amorphous SiO2 with 4.1 OH per 100 Å² of surface, reaction O-H* + GaCl3 → O-GaCl2* + HCl, 1.45 nm² cell | ωB97M-V//r²SCAN+rVV10 (remark: r2SCAN+rVV10 missed its lab check on barriers; one patch of a glass that a learned potential made; the reference surface relaxed to a lower form; the slab has a lower form) | ΔETS (vs. separated reactants): -0.38 eV